B20 PtAl, [001] axis strained by -2.4%, remaining dimensions unchanged
functional: SCAN
density of states within about 0.2 eV of the Fermi level: 0.175 states/eV per atom

Ni2In-type MnNiSi
functional: PBEsol+SOC
density of states within about 0.2 eV of the Fermi level: 0.599 states/eV per atom
largest spin moment on one atom: 2.272 μB
largest orbital moment on one atom, in size: 0.011 μB

1T-hafnium(IV) telluride, [11-20]–[0001] shear strain: +2.4%
functional: SCAN+rVV10
density of states within about 0.2 eV of the Fermi level: 0.201 states/eV per atom
mean Fermi velocity: 3.902 10⁵ m/s

CoAgAl<sub>6</sub> in P-6m2, #187
functional: r2SCAN
density of states within about 0.2 eV of the Fermi level: 0.463 states/eV per atom

HfN in P63/mmc, -1.5% uniaxial strain along [0001]
functional: HISS
density of states within about 0.2 eV of the Fermi level: 0.180 states/eV per atom
energy relative to the unstrained cell: 4.914 meV/atom
uniaxial stress, positive in tension: -9.330 GPa

TiS in P-6m2, +1.6% biaxial strain in the (11-20) plane
functional: MVS
density of states within about 0.2 eV of the Fermi level: 0.153 states/eV per atom
mean Fermi velocity: 2.341 10⁵ m/s

YNi<sub>2</sub>B<sub>2</sub> in Fddd, #70, +2% axial strain in the [001] direction
functional: PBEsol
density of states within about 0.2 eV of the Fermi level: 0.602 states/eV per atom
energy relative to the unstrained cell: 1.567 meV/atom
uniaxial stress, positive in tension: 1.789 GPa

ScCuAl4Ge2 in R-3m, +3.6% shear strain between [0001] and [11-20]
functional: AM05
density of states within about 0.2 eV of the Fermi level: 0.202 states/eV per atom